the gas-phase dissociative electron attachment e⁻ + MeNO2 → NO2⁻ + CH3 (parent molecule: nitromethane) was studied in B2GP-PLYP-D3(BJ)//ωB97X-D3(BJ) (remark: not checked against measurements), where its thermochemical threshold at 0 K equals 0.29 eV.